Calculations on interstitial O in monoclinic HfO2 [P21/c] (net spin 1 μB at charge +1 and 0 μB at charge 0) with DD-r2SCAN (remark: such values missed their lab check) yield a Franck–Condon relaxation energy in charge state 0 after a vertical transition from charge state +1 of 1.86 eV.
Calculations on Se(O) in quartz (silicon dioxide) [P3221] (spin state with total moment 1 μB for defect charge +1 and 0 μB for defect charge 0) with HISS (remark: such values missed their lab check) yield a Franck–Condon relaxation energy in charge state +1 after a vertical transition from charge state 0 of 1.05 eV, a mean number of phonons emitted (Huang–Rhys factor) on relaxing in charge state +1 from the charge 0 geometry of 20, a ħω_eff, charge state q = +1, along the +1/0 configuration coordinate of 43 meV, a Franck–Condon relaxation energy in charge state 0 after a vertical transition from charge state +1 of 1.08 eV, a mean number of phonons emitted (Huang–Rhys factor) on relaxing in charge state 0 from the charge +1 geometry of 19 and a ħω_eff, charge state q = 0, along the +1/0 configuration coordinate of 46 meV.
With r²SCAN, we obtain for Mn on Si's site in beta-Si3N4 [P63/m] (net spin 2 μB at charge +1 and 3 μB at charge 0) (remark: from an extrapolated curve; such values missed their lab check) a Franck–Condon relaxation energy in charge state +1 after a vertical transition from charge state 0 of 0.68 eV and a mean number of phonons emitted (Huang–Rhys factor) on relaxing in charge state +1 from the charge 0 geometry of 9.6.
With DD-r2SCAN, we obtain for Se on C's site in 4H-SiC [P63mc] (on the hexagonal site of C, net spin 0 μB at charge +2 and 1 μB at charge +1) (remark: such values missed their lab check) a Franck–Condon relaxation energy in charge state +2 after a vertical transition from charge state +1 of 0.73 eV, a mean number of phonons emitted (Huang–Rhys factor) on relaxing in charge state +2 from the charge +1 geometry of 14, a ħω_eff, charge state q = +2, along the +2/+1 configuration coordinate of 50 meV, a ħω_eff, charge state q = +1, along the +2/+1 configuration coordinate of 44 meV and a spectral width of the emission at T = 0 K (h⁺ capture, initial q = +1) of 0.49 eV.
With DD-r2SCAN, we obtain for B(i) in elemental silicon (spin state with total moment 1 μB for defect charge 0 and 0 μB for defect charge -1) (remark: one charge is never the lowest (negative U); such values missed their lab check) a Franck–Condon relaxation energy in charge state 0 after a vertical transition from charge state -1 of 0.25 eV, a mean number of phonons emitted (Huang–Rhys factor) on relaxing in charge state 0 from the charge -1 geometry of 11, a ħω_eff, charge state q = 0, along the 0/-1 configuration coordinate of 22 meV, a Franck–Condon relaxation energy in charge state -1 after a vertical transition from charge state 0 of 0.22 eV, a mean number of phonons emitted (Huang–Rhys factor) on relaxing in charge state -1 from the charge 0 geometry of 10 and a ħω_eff, charge state q = -1, along the 0/-1 configuration coordinate of 21 meV.
With HISS, we obtain for P(O) in indium gallium zinc oxide [P2/m] (cations ordered, O site, first shell of 2 Ga + 2 Zn with mean distance 2.03 Å, m_tot = 1 μB at q = 0 and 0 μB at q = -1, metastable (not lowest-energy) state at q = -1) (remark: one charge is never the lowest (negative U); such values missed their lab check) a Franck–Condon relaxation energy in charge state 0 after a vertical transition from charge state -1 of 1.14 eV, a mean number of phonons emitted (Huang–Rhys factor) on relaxing in charge state 0 from the charge -1 geometry of 51, a ħω_eff, charge state q = 0, along the 0/-1 configuration coordinate of 19 meV, a Franck–Condon relaxation energy in charge state -1 after a vertical transition from charge state 0 of 1.07 eV, a mean number of phonons emitted (Huang–Rhys factor) on relaxing in charge state -1 from the charge 0 geometry of 50 and a ħω_eff, charge state q = -1, along the 0/-1 configuration coordinate of 18 meV.